Computed values

compound; symmetry; case; theory; result
monoclinic PtNiGe2(010); P2_1/m; 7.2 Å thick film; DFT (PBEsol); density of states within about 0.2 eV of the Fermi energy 0.501 states/eV per atom
tetragonal Ti2Ru2IrRhAl2; I4mm; point defect Ni_Ir, substitution level 1/4; r2SCAN meta-GGA; ΔE_sub 1.32 eV
monoclinic Ni3Al5; C2/m; neutral point defect V_Al (next to 7 Al and 5 Ni), Al-rich case, periodic cell with 32 atoms; DFT (PBEsol); defect formation energy 1.32 eV
trigonal Pb2MgS2Se; P-3m1; point defect As_S, 25% As-doped, at a (0001) biaxial strain of +3% (ordered structure's axes); revPBE; "calculated max. energy gap near EF 0.427 eV; calculated HOMO-LUMO energy gap ΔEHL 0.000 eV"